At the r2SCAN meta-GGA level, a neutral missing cadmium atom (site 4 of 6) in Cd2SeTe (Pm) (24-atom supercell, elemental reference states) shows an E_f of 3.27 eV.